## W6TeS3 in No. 38
rev-vdW-DF2 results
computed band gap: 0.0 eV

## C18Br6 in No. 43, under 3 GPa pressure
DD-RSH-CAM results
computed band gap: 2.0 eV

## TiGaInScO6 in No. 146, cell parameters taken from ScInGaCrO6
r2SCAN+rVV10 results
computed band gap: 0.2 eV

## BaZn2Si2O7 in Cmcm
HSE06 results
computed band gap: 5.3 eV

## HgCu2SiTe4 in No. 31
B1WC results
computed band gap: 1.0 eV

## ScKTe2 in No. 194
HSE06 results
computed band gap: 1.6 eV

## HfMg2GeO6 in No. 146, 54% unlike-species pairs, R3 ordering
AM05 results
computed band gap: 3.6 eV

## SnHf2O in No. 9
MS-B86bl results
computed band gap: 0.0 eV